1. Zr3ReAl3Si2 (space group P-62m), +3% uniaxial strain along [0001]: PET-OMAD-S (machine-learned potential) energy relative to the unstrained cell 7.327 meV/atom, uniaxial stress, positive in tension 4.580 GPa
2. monoclinic FeSbSe (space group P2$_1$/c), +2.4% biaxial (001) strain at constant perpendicular cell length: PET-OMat-S (machine-learned potential) energy relative to the unstrained cell 19.91 meV/atom, mean in-plane stress, positive in tension 6.732 GPa
3. cubic TaCu$_2$ (space group Fd-3m), biaxially strained by +1.6% in the (110) plane: MACE-MPA-0 (machine-learned potential) energy relative to the unstrained cell 5.293 meV/atom, mean in-plane stress, positive in tension 3.787 GPa
4. tetragonal Ba$_3$Sr$_5$Ti$_8$O$_{24}$ (space group P4/mmm), biaxially strained by +1.5% in the (110) plane: DFT-PBEsol energy relative to the unstrained cell 5.685 meV/atom, mean in-plane stress, positive in tension 5.222 GPa
5. tetragonal SrSnO3 (space group I4/mcm), +1.5% biaxial strain in the (001) plane: rigid-ion Morse (force field) energy relative to the unstrained cell 4.926 meV/atom, mean in-plane stress, positive in tension 3.848 GPa
6. rhombohedral NaInO$_2$ (space group R-3m), uniaxially strained by -2.4% along [1-100]: SevenNet-l3i5 (machine-learned potential) energy relative to the unstrained cell 3.938 meV/atom, uniaxial stress, positive in tension -4.054 GPa
7. monoclinic Y$_4$Si$_5$Ge (space group C2/m), uniaxially strained by -1% along [001]: MACE-MPA-0 (machine-learned potential) energy relative to the unstrained cell 0.731 meV/atom, uniaxial stress, positive in tension -1.150 GPa
8. monoclinic V$_2$Cr$_2$C$_3$ (space group C2/m), biaxially strained by +1% in the (001) plane: MACE-MPA-0 (machine-learned potential) energy relative to the unstrained cell 3.183 meV/atom, mean in-plane stress, positive in tension 5.281 GPa
9. monoclinic Sr$_5$CaO$_6$ (space group C2/m), -3% biaxial (010) strain at constant perpendicular cell length: DFT-PBEsol energy relative to the unstrained cell 23.98 meV/atom, mean in-plane stress, positive in tension -8.114 GPa
10. monoclinic WMo$_2$S$_2$Se$_4$ (space group Cm), biaxially strained by -1.2% in the (001) plane: GFN1-xTB (tight binding) (remark: doubtful: it relaxed to a cell whose proportions differ from the given one's by over 8%) energy relative to the unstrained cell 1.807 meV/atom, mean in-plane stress, positive in tension -1.365 GPa
11. K4Cd4As2BiSb (space group I4mm), -1.2% biaxial strain in the (110) plane: AM05 energy relative to the unstrained cell 1.533 meV/atom, mean in-plane stress, positive in tension -0.713 GPa
12. cubic NaBa$_2$O$_6$At (space group Fm-3m), uniaxially strained by -3.6% along [001]: DFT-PBEsol energy relative to the unstrained cell 9.845 meV/atom, uniaxial stress, positive in tension -5.891 GPa